First-principles data

| compound | case | method | remark | avg. S Born effective charge (BEC, aa component) [e] | mean S BEC along b [e] | average dynamical effective charge of sulfur in the c direction [e] |
|---|---|---|---|---|---|---|
| S-doped rutile TiO2 (1 S replacing O in 16 formula units) | stress-free, space group Fmm2, the ideal rutile cell's axes a ≤ b | PBEsol on r²SCAN+rVV10 geometries | not checked against measurements; the rutile cell can't hold a distortion that may lower it | -2.03 | -2.03 | -2.73 |